Computed values

r²SCAN+rVV10 run on MoS2(0001) [P6_3/mmc] grown on HfSe2(0001) [P-3m1] finished: ideal work of separation = 0.281 J m-2, minimum interfacial distance = 3.38 Å, dipole-induced potential shift at the interface = 0.0197 eV
r²SCAN+rVV10 run on FeSn2(100) [I4/mcm] grown on GaN(10-10) [P6_3mc] (remark: this method failed a lab check: work of separation) finished: ideal work of separation = 2.03 J m-2
r²SCAN+rVV10 run on Ta(100) [Im-3m] grown on GaN(10-10) [P6_3mc] (remark: this method failed a lab check: work of separation) finished: ideal work of separation = 3.02 J m-2
r²SCAN+rVV10 run on KF(100) [Fm-3m] grown on CaCl2(010) [Pnnm] finished: ideal work of separation = 0.198 J m-2, minimum interfacial distance = 2.13 Å, dipole-induced potential shift at the interface = -1.32 eV
r²SCAN+rVV10 run on BaF2(110) [Fm-3m] grown on C(110) [Fd-3m], fit 2 finished: ideal work of separation = 0.312 J m-2, minimum interfacial distance = 2.95 Å, dipole-induced potential shift at the interface = -0.393 eV
r²SCAN+rVV10 run on TiW(100) [Fd-3m] [bcc (100)] grown on MgO(100) [Fm-3m] (remark: this method failed a lab check: work of separation) finished: ideal work of separation = 1.03 J m-2
r²SCAN+rVV10 run on CuAlO2(01-12) [R-3m] grown on Ba2CaWO6(112) [I4/m] finished: ideal work of separation = 1.23 J m-2, minimum interfacial distance = 1.80 Å, dipole-induced potential shift at the interface = 0.456 eV
r²SCAN+rVV10 run on CaF2(111) [Fm-3m] grown on LuPO4(100) [I4_1/amd] finished: ideal work of separation = 1.11 J m-2, minimum interfacial distance = 2.06 Å, dipole-induced potential shift at the interface = -0.557 eV
r²SCAN+rVV10 run on Pnma SrHfO3(010) on Cmce LaOS(201) finished: ideal work of separation = 1.37 J m-2, minimum interfacial distance = 2.02 Å, dipole-induced potential shift at the interface = -0.548 eV
r²SCAN+rVV10 run on LaOF(100) [P4/nmm] grown on CuGaSe2(110) [I-42d] finished: ideal work of separation = 1.21 J m-2, minimum interfacial distance = 1.87 Å, dipole-induced potential shift at the interface = -2.77 eV
r²SCAN+rVV10 run on Rh(110) [Fm-3m] grown on VIr3(110) [Pm-3m], fit 2 finished: ideal work of separation = 6.77 J m-2, minimum interfacial distance = 2.64 Å, contact potential difference = 0.221 eV
r²SCAN+rVV10 run on Fm-3m Li2O(111) on R-3m Al4C3(0001) finished: ideal work of separation = 1.73 J m-2, minimum interfacial distance = 2.02 Å, dipole-induced potential shift at the interface = -3.21 eV
r²SCAN+rVV10 run on WSe2(0001) [P6_3/mmc] grown on Ba3V2O8(0001) [R-3m] finished: ideal work of separation = 0.329 J m-2, minimum interfacial distance = 3.57 Å, dipole-induced potential shift at the interface = 0.400 eV
r²SCAN+rVV10 run on Pnma Sb2Se3(100) on Pnma Bi2S3(100), fit 2 finished: ideal work of separation = 0.231 J m-2, minimum interfacial distance = 3.23 Å, dipole-induced potential shift at the interface = -0.103 eV
r²SCAN+rVV10 run on ThO2(111) [Fm-3m] grown on HfO2(100) [P4_2/nmc] finished: ideal work of separation = 2.11 J m-2, minimum interfacial distance = 2.08 Å, dipole-induced potential shift at the interface = -0.512 eV
r²SCAN+rVV10 run on Pna21 ZnCl2(110) on Pna21 ZnSiN2(100) finished: ideal work of separation = 1.08 J m-2, minimum interfacial distance = 1.91 Å, dipole-induced potential shift at the interface = 0.673 eV
r²SCAN+rVV10 run on RbF(100) [Fm-3m] grown on AgCu2PS4(010) [Pmn2_1] finished: ideal work of separation = 0.257 J m-2, minimum interfacial distance = 2.07 Å, dipole-induced potential shift at the interface = -1.85 eV
r²SCAN+rVV10 run on Fm-3m BaSe(100) on R-3m KNdTe2(10-14) finished: ideal work of separation = 0.797 J m-2, minimum interfacial distance = 3.07 Å, dipole-induced potential shift at the interface = -1.01 eV
r²SCAN+rVV10 run on KCl(100) [Fm-3m] grown on LaP(100) [Fm-3m], fit 2 finished: ideal work of separation = 0.273 J m-2, minimum interfacial distance = 3.24 Å, dipole-induced potential shift at the interface = -0.660 eV
r²SCAN+rVV10 run on F-43m AlSb(110) on P-4m2 CdZnTe2(112) [zincblende (110)] finished: ideal work of separation = 1.13 J m-2, minimum interfacial distance = 2.62 Å, dipole-induced potential shift at the interface = 0.103 eV
r²SCAN+rVV10 run on GaSb(110) [F-43m] grown on PbS(110) [Fm-3m], fit 3 finished: ideal work of separation = 0.940 J m-2, minimum interfacial distance = 2.36 Å, dipole-induced potential shift at the interface = 0.615 eV
r²SCAN+rVV10 run on P42/mnm IrO2(110) on P63/mmc Ti3Al(10-10), fit 2 finished: ideal work of separation = 6.10 J m-2, minimum interfacial distance = 1.79 Å, contact potential difference = 1.83 eV
r²SCAN+rVV10 run on I4/mmm Hf3Te2(001) on F-43m AlAs(100) (remark: this method failed a lab check: work of separation) finished: ideal work of separation = 0.352 J m-2
r²SCAN+rVV10 run on Ru(0001) bonded to CaSnO3(001) (orthorhombic perovskite type) (remark: this method failed a lab check: a work of adhesion's change between two substrates) finished: ideal work of separation = 2.28 J m-2, interfacial work of adhesion (bounded above by 2γ of the metal) = 2.28 J m-2, equilibrium contact angle = 107 degrees